First-principles data

1. orthorhombic NbWO4 (Cmmm), (001)-plane biaxial strain: +2.4%: PBEsol density of states within about 0.2 eV of the Fermi level 0.494 states/eV per atom, energy relative to the unstrained cell 21.72 meV/atom, mean in-plane stress, positive in tension 12.85 GPa
2. hexagonal ScTiInC (P-6m2): PBEsol density of states within about 0.2 eV of the Fermi level 0.615 states/eV per atom
3. cubic CaMgPt6O8 (Pm-3): MACE-MPA-0 (machine-learned potential) (remark: without LO-TO splitting) highest zone-center phonon 525 cm⁻¹
4. Ti2Ni2GeSi3 (Pm), +3% biaxial strain in the (001) plane: PBE longest distance from Ti to its first shell of neighbours 3.146 Å, strain normal to the (001) plane -2.624 %
5. monoclinic RuV2NbO8 (Cm): PET-OMat-S (machine-learned potential) lowest optical phonon at the zone centre (negative if imaginary) 115.2 cm⁻¹
6. tetragonal BHfN2Cl (I-4m2): PBEsol (remark: doubtful) electron effective mass 1.22 electron masses
7. monoclinic NbSe2Br2 (C2/m): PBE+D3(BJ) (remark: doubtful) electron effective mass 0.55 electron masses
8. monoclinic SiGe (Cm): PBEsol (remark: doubtful) electron effective mass 0.25 electron masses